| formula | system | functional | QTAIM charge of the Ga atom [e] | net Bader charge of all ligands [e] | outward relaxation of the Ga atom [Å] | minimum bond length of the Ga atom to the surface [Å] | remaining surface coordination of the Ga atom, ligands excluded |
|---|---|---|---|---|---|---|---|
| GaF3(01-12) at its fivefold site | top Ga atom (originally bonded to 5 F) carrying 1 tfac (the surface has 1 F fewer; tfac = trifluoroacetylacetonate), 2.01 nm² cell | r²SCAN+rVV10 | 2.23 | -0.61 | 0.19 | 1.87 | 5 |